Simulation summary

r2SCAN, harmonic predicts that ordered Hf0.5Zr1.5C (space group No. 166) has a lowest optical phonon frequency ω_opt(Γ) in r2SCAN (< 0 if imaginary) of 134 1/cm, a highest zone-centre mode frequency from r²SCAN, neglecting LO–TO splitting of 627 1/cm, a r2SCAN minimum phonon frequency ω_min over cell-doubling modes (< 0 if imaginary) of 67 1/cm, a r2SCAN most negative phonon frequency (0 if no imaginary modes) of 0 1/cm, a max. phonon freq. (r2SCAN) of 628 1/cm and a r2SCAN phonon frequency averaged over all modes of 300 1/cm. r2SCAN+rVV10, harmonic gives Lu2CdSe4 (space group Fd-3m) a lowest optical phonon frequency ω_opt(Γ) in r2SCAN (< 0 if imaginary) of 43 1/cm, a highest zone-centre mode frequency from r²SCAN, neglecting LO–TO splitting of 215 1/cm, a r2SCAN minimum phonon frequency ω_min over cell-doubling modes (< 0 if imaginary) of 29 1/cm, a r2SCAN most negative phonon frequency (0 if no imaginary modes) of 0 1/cm, a max. phonon freq. (r2SCAN) of 223 1/cm and a r2SCAN phonon frequency averaged over all modes of 126 1/cm. r2SCAN+D4, harmonic gives GaGeSe (space group No. 166) a lowest optical phonon frequency ω_opt(Γ) in r2SCAN (< 0 if imaginary) of 49 1/cm, a highest zone-centre mode frequency from r²SCAN, neglecting LO–TO splitting of 308 1/cm, a r2SCAN minimum phonon frequency ω_min over cell-doubling modes (< 0 if imaginary) of 15 1/cm, a r2SCAN most negative phonon frequency (0 if no imaginary modes) of 0 1/cm, a max. phonon freq. (r2SCAN) of 308 1/cm and a r2SCAN phonon frequency averaged over all modes of 172 1/cm. r2SCAN, harmonic predicts that ScInSe2 (space group R-3m) has a lowest optical phonon frequency ω_opt(Γ) in r2SCAN (< 0 if imaginary) of 42 1/cm, a highest zone-centre mode frequency from r²SCAN, neglecting LO–TO splitting of 270 1/cm, a r2SCAN minimum phonon frequency ω_min over cell-doubling modes (< 0 if imaginary) of -8 1/cm, a r2SCAN most negative phonon frequency (0 if no imaginary modes) of -8 1/cm and a max. phonon freq. (r2SCAN) of 291 1/cm. r2SCAN, harmonic predicts that Tm7TiTa8C16 (space group No. 2) has a lowest optical phonon frequency ω_opt(Γ) in r2SCAN (< 0 if imaginary) of 85 1/cm, a highest zone-centre mode frequency from r²SCAN, neglecting LO–TO splitting of 714 1/cm, a r2SCAN minimum phonon frequency ω_min over cell-doubling modes (< 0 if imaginary) of 65 1/cm, a r2SCAN most negative phonon frequency (0 if no imaginary modes) of 0 1/cm, a max. phonon freq. (r2SCAN) of 714 1/cm and a r2SCAN phonon frequency averaged over all modes of 352 1/cm. r2SCAN, harmonic gives silver metasilicate (space group No. 19) a lowest optical phonon frequency ω_opt(Γ) in r2SCAN (< 0 if imaginary) of 37 1/cm, a highest zone-centre mode frequency from r²SCAN, neglecting LO–TO splitting of 1000 1/cm, a r2SCAN minimum phonon frequency ω_min over cell-doubling modes (< 0 if imaginary) of 28 1/cm, a r2SCAN most negative phonon frequency (0 if no imaginary modes) of 0 1/cm, a max. phonon freq. (r2SCAN) of 1032 1/cm and a r2SCAN phonon frequency averaged over all modes of 366 1/cm. r2SCAN, harmonic predicts that Mg2InPN4 (space group No. 31) has a lowest optical phonon frequency ω_opt(Γ) in r2SCAN (< 0 if imaginary) of 112 1/cm, a highest zone-centre mode frequency from r²SCAN, neglecting LO–TO splitting of 908 1/cm, a r2SCAN minimum phonon frequency ω_min over cell-doubling modes (< 0 if imaginary) of 78 1/cm, a r2SCAN most negative phonon frequency (0 if no imaginary modes) of 0 1/cm, a max. phonon freq. (r2SCAN) of 980 1/cm and a r2SCAN phonon frequency averaged over all modes of 468 1/cm. r2SCAN+rVV10, harmonic predicts that orthorhombic germanium disulfide (space group No. 43) has a lowest optical phonon frequency ω_opt(Γ) in r2SCAN (< 0 if imaginary) of 37 1/cm, a highest zone-centre mode frequency from r²SCAN, neglecting LO–TO splitting of 434 1/cm, a r2SCAN minimum phonon frequency ω_min over cell-doubling modes (< 0 if imaginary) of 17 1/cm, a r2SCAN most negative phonon frequency (0 if no imaginary modes) of 0 1/cm, a max. phonon freq. (r2SCAN) of 442 1/cm and a r2SCAN phonon frequency averaged over all modes of 236 1/cm. r2SCAN, harmonic predicts that Ba4Nb2O9 (space group No. 150) has a lowest optical phonon frequency ω_opt(Γ) in r2SCAN (< 0 if imaginary) of 53 1/cm, a highest zone-centre mode frequency from r²SCAN, neglecting LO–TO splitting of 788 1/cm, a r2SCAN minimum phonon frequency ω_min over cell-doubling modes (< 0 if imaginary) of 37 1/cm, a r2SCAN most negative phonon frequency (0 if no imaginary modes) of 0 1/cm, a max. phonon freq. (r2SCAN) of 794 1/cm and a r2SCAN phonon frequency averaged over all modes of 286 1/cm. r2SCAN, harmonic gives Eu3InO (space group Pm-3m) a lowest optical phonon frequency ω_opt(Γ) in r2SCAN (< 0 if imaginary) of 62 1/cm, a highest zone-centre mode frequency from r²SCAN, neglecting LO–TO splitting of 237 1/cm, a r2SCAN minimum phonon frequency ω_min over cell-doubling modes (< 0 if imaginary) of 9 1/cm, a r2SCAN most negative phonon frequency (0 if no imaginary modes) of 0 1/cm, a max. phonon freq. (r2SCAN) of 316 1/cm and a r2SCAN phonon frequency averaged over all modes of 118 1/cm. r2SCAN, harmonic predicts that Ba3Ru2O7 (space group No. 139) has a lowest optical phonon frequency ω_opt(Γ) in r2SCAN (< 0 if imaginary) of 73 1/cm, a highest zone-centre mode frequency from r²SCAN, neglecting LO–TO splitting of 558 1/cm, a r2SCAN minimum phonon frequency ω_min over cell-doubling modes (< 0 if imaginary) of 33 1/cm, a r2SCAN most negative phonon frequency (0 if no imaginary modes) of 0 1/cm, a max. phonon freq. (r2SCAN) of 604 1/cm and a r2SCAN phonon frequency averaged over all modes of 269 1/cm. r2SCAN, harmonic predicts that LiCaN (space group No. 62) has a lowest optical phonon frequency ω_opt(Γ) in r2SCAN (< 0 if imaginary) of 131 1/cm, a highest zone-centre mode frequency from r²SCAN, neglecting LO–TO splitting of 627 1/cm, a r2SCAN minimum phonon frequency ω_min over cell-doubling modes (< 0 if imaginary) of 79 1/cm, a r2SCAN most negative phonon frequency (0 if no imaginary modes) of 0 1/cm, a max. phonon freq. (r2SCAN) of 640 1/cm and a r2SCAN phonon frequency averaged over all modes of 339 1/cm. r2SCAN, harmonic predicts that ScZrN2 (space group No. 123) has a lowest optical phonon frequency ω_opt(Γ) in r2SCAN (< 0 if imaginary) of 246 1/cm, a highest zone-centre mode frequency from r²SCAN, neglecting LO–TO splitting of 502 1/cm, a r2SCAN minimum phonon frequency ω_min over cell-doubling modes (< 0 if imaginary) of 152 1/cm, a r2SCAN most negative phonon frequency (0 if no imaginary modes) of 0 1/cm, a max. phonon freq. (r2SCAN) of 589 1/cm and a r2SCAN phonon frequency averaged over all modes of 364 1/cm. r2SCAN, harmonic gives YCuAs2 (space group No. 129) a lowest optical phonon frequency ω_opt(Γ) in r2SCAN (< 0 if imaginary) of 26 1/cm, a highest zone-centre mode frequency from r²SCAN, neglecting LO–TO splitting of 213 1/cm, a r2SCAN minimum phonon frequency ω_min over cell-doubling modes (< 0 if imaginary) of -20 1/cm, a r2SCAN most negative phonon frequency (0 if no imaginary modes) of -20 1/cm and a max. phonon freq. (r2SCAN) of 220 1/cm. r2SCAN, harmonic gives Sc17B36Sb (space group No. 166) a lowest optical phonon frequency ω_opt(Γ) in r2SCAN (< 0 if imaginary) of 86 1/cm, a highest zone-centre mode frequency from r²SCAN, neglecting LO–TO splitting of 805 1/cm, a r2SCAN minimum phonon frequency ω_min over cell-doubling modes (< 0 if imaginary) of 80 1/cm, a r2SCAN most negative phonon frequency (0 if no imaginary modes) of 0 1/cm, a max. phonon freq. (r2SCAN) of 806 1/cm and a r2SCAN phonon frequency averaged over all modes of 483 1/cm. r2SCAN, harmonic gives scheelite-type potassium perruthenate a lowest optical phonon frequency ω_opt(Γ) in r2SCAN (< 0 if imaginary) of 65 1/cm, a highest zone-centre mode frequency from r²SCAN, neglecting LO–TO splitting of 906 1/cm, a r2SCAN minimum phonon frequency ω_min over cell-doubling modes (< 0 if imaginary) of 44 1/cm, a r2SCAN most negative phonon frequency (0 if no imaginary modes) of 0 1/cm, a max. phonon freq. (r2SCAN) of 924 1/cm and a r2SCAN phonon frequency averaged over all modes of 324 1/cm.